DFT results

Bi3SbTe2 (C2/c, #15), (010) slab, film thickness 7.0 Å by PBEsol -> specific surface energy 0.41 J/m²
silver aluminum gallium sulfide Ag4Al3GaS8 (C2, #5) by rMS-RPBEl (remark: doubtful) -> direction-averaged hole mass mh (harmonic mean) 0.911 m_e
Sc3Te4 (Cmmm), Br substituting for Te (5-fold site), 1 in 16 by PBEsol -> electronic density of states near the Fermi level (within about 0.4 eV) 0.425 states/eV per atom
Hf-Pd-Ag-In compound HfPdAgIn (F-43m, #216), substitutional silicon on the indium site, 1-in-8 replacement by r2SCAN -> a-axis length 6.603 Å, average distance from the dopant site to its 8 nearest neighbors 2.725 Å, lattice volume change on a per-atom basis -1.026 %
Sb4Se3Te3, sheet by PBEsol (remark: doubtful) -> ionization potential 5.13 eV
ZrTiSi2Te2 (P4mm, #99) by r2SCAN (remark: doubtful: it relaxed to a cell whose proportions differ from the given one's by over 8%) -> volume 22.1 Å³ per atom
Ca3Zn3Cd (Imm2) by r2SCAN -> bulk modulus 36 GPa
zirconium oxide Zr3O (R-3c, #167), (10-10) slab, film thickness 4.8 Å by HSE06 -> electronic density of states near the Fermi level (within about 0.2 eV) 0.618 states/eV per atom
W-Cr compound W8Cr (I4/mmm, #139) by PBEsol -> lowest optical phonon frequency at Γ (imaginary shown as negative) 120.5 1/cm
NaHF2 (Pnnm), (001) surface, 8.6 Å film by r2SCAN -> conduction band minimum below the vacuum level 0.80 eV
ordered Mg0.2Cd0.8Se (Cm, #8), (010) slab, film thickness 8.6 Å by HSE06 -> conduction band minimum below the vacuum level 3.92 eV
Sr-Al compound Sr3Al11 (Immm, #71), neutral missing aluminum atom (6-fold site), simulation box of 42 atoms by PBEsol -> electronic density of states near the Fermi level (within about 0.4 eV) 0.397 states/eV per atom